r2SCAN run on Li2Mn2N3 [C2/m, No. 12] finished: bulk modulus = 73 GPa
r2SCAN run on AlNb3O6 [P6_322, No. 182] finished: D_calc = 6.09 g cm⁻³, formation energy ΔEcp relative to the most competing phases = 62 meV per atom, cohesive energy per atom = 6.68 eV/atom
G0W0 with spin-orbit coupling run on ZnBe2Te3 [P3m1, No. 156] finished: computed VBM–CBM gap = 2.61 eV
r2SCAN run on La3BiO7 [Cmcm, No. 63] finished: aa component of the lattice thermal conductivity tensor at 300 K (BTE with r2SCAN force constants) = 2.43 W m-1 K-1, b-axis κl at T = 300 K obtained by solving the BTE with the r²SCAN functional = 3.05 W m-1 K-1, lattice thermal conductivity along the c axis at 300 K (BTE, r2SCAN) = 4.10 W m-1 K-1, phonon mean-free-path at a normalised accumulated thermal conductivity of 0.5 at 300 K (Peierls–Boltzmann equation, r²SCAN) = 37.7 nm, isotope-pure κph at T = 300 K, averaged over directions (BTE, r2SCAN) = 3.20 W m-1 K-1, four-phonon contribution to the total scattering rate of heat-carrying phonons at 300 K (BTE, r2SCAN) = 16.6 %
r2SCAN run on Ca2Cu9Au [Pmmm, No. 47], (201) surface plane finished: γ_surf = 1.28 J m⁻²
r2SCANh run on ZnPCl [P6_3/mmc, No. 194] finished: computed VBM–CBM gap = 0.87 eV
r2SCAN run on TaNbV3Ge [P6_3mc, No. 186] finished: net spin moment = 0.00 μ_B/atom
r2SCAN+rVV10 run on SnGeS4 [I-42m, No. 121] finished: computed lowest direct bandgap = 1.48 eV
r2SCAN, at 300 K with vibrations run on spinel magnesium gallium oxide finished: V(300 K) from r2SCAN with phonon contributions = 10.47 Å³ per atom
r2SCAN run on ScTaC2 [R-3m, No. 166], (10-14) surface plane finished: vacuum work function = 4.19 eV
r2SCAN run on Na2ZnF4 [Pbam, No. 55], (111) surface plane finished: γ_surf = 0.50 J m⁻²
r2SCAN run on Cr3BeSiB4 [Imm2, No. 44] finished: volume = 8.4 Å³ per atom
r2SCAN+rVV10 run on Mg2SeS [R-3m, No. 166], (10-17) surface plane (remark: may be polar) finished: γ_surf = 0.97 J m⁻²
r2SCAN run on Ba4Ge4O11 [Pmc2_1, No. 26] finished: D_calc = 4.96 g cm⁻³, formation energy ΔEcp relative to the most competing phases = 53 meV per atom, cohesive energy per atom = 5.31 eV/atom
r2SCAN+rVV10 run on Mg4CdSb10 [I4_1, No. 80] finished: bulk modulus = 35 GPa
r2SCAN+rVV10 run on BiIn4Te3 [Pm-3m] finished: modulus of elasticity in shear = 24 GPa, tensile modulus = 62 GPa
Boltzmann equation in PET-MAD, on a structure that the potential relaxed and DFT didn't run on CuScSe2 [P3m1, No. 156], temperature: 300 finished: mean lattice thermal conductivity κL at 300 K (BTE, machine learning potential) = 3.89 W m-1 K-1, lattice thermal conductivity along the most conductive direction at 300 K from the Boltzmann transport equation with a machine-learned potential = 4.34 W m-1 K-1, lattice thermal conductivity along the least conductive direction at 300 K (BTE, machine-learned potential) = 2.98 W m-1 K-1, MLIP-based Boltzmann-transport lattice thermal conductivity anisotropy (highest/lowest direction) at 300 K = 1.45, MLIP-BTE average κ_lat at 300 K with no isotope scattering = 3.91 W m-1 K-1, mean relative phonon linewidth at 300 K (BTE, machine-learning potential) = 3.00 %
r2SCAN run on Hf4O5N2 [I4cm, No. 108] finished: D_calc = 10.64 g cm⁻³, formation energy ΔEcp relative to the most competing phases = 24 meV per atom, cohesive energy per atom = 7.66 eV/atom
r2SCAN run on Zn5Ga [P-6m2] finished: ΔHf = 0.05 eV/atom
r2SCAN+rVV10 run on (C2H6)(CH4)(HCl)2(PCl2F) [P1, No. 1], (021) surface plane finished: γ_surf = 0.08 J m⁻²
r2SCAN run on LiRu8N [P3m1], (0001) surface finished: γ_surf = 1.21 J m⁻²
r2SCAN run on Al5(SH)S7 [P1, No. 1] finished: TDDFT reflectance at 58.4 nm = 7.1 %, TDDFT reflectance at 30.4 nm = 0.18 %, attenuation length at a wavelength of 58.4 nm from time-dependent DFT = 24.6 nm, attenuation length at a wavelength of 30.4 nm from time-dependent DFT = 430.4 nm
r2SCAN run on SnGeTeSe [Cm, No. 8] finished: computed lowest direct bandgap = 0.57 eV
HSE06 run on Tl4CdNb2O8 [C2/m, No. 12] finished: volume = 22.1 Å³ per atom